Crystal	Symmetry	experiment	Method	Result
FeThNaH5	No. 44	-	r²SCAN	formation energy from the elements -0.36 eV/atom
SrSnS3	Pnma	-	HSE06	calculated bandgap 1.60 eV
NaSr3IrO6	R-3c	-	r²SCAN	exothermicity of the CO2 uptake reaction 2.00 eV per molecule; CO2 mass uptake (step 1) 17.2 %
ZnGdSi	No. 194	-	r²SCAN	shear modulus of elasticity 64.5 GPa; Young's modulus 156 GPa
NaSbTe2	No. 9	NaSbTe2 (cubic, Fm-3m): density 5.24 g/cm³ (calculated from lattice parameters; quenched, metastable)	r²SCAN	mass per unit volume 4.86 g/cc; energy relative to competing phases 12 meV/atom; cohesion energy 2.57 eV/atom
Mn5SiC2	No. 63	-	r²SCAN	volume per atom 10.8 Å^3/atom
HgAgTlTe2	No. 36	-	an optimally tuned hybrid with spin-orbit coupling	calculated bandgap 1.26 eV
Rb2Se	No. 62	-	HSE06 under pressure (with r2SCAN+rVV10's cells and pressures)	HSE06 bandgap deformation potential dE_g/dlnV -3.15 eV; dE_g/d ln V of the lowest direct gap (HSE06) -3.15 eV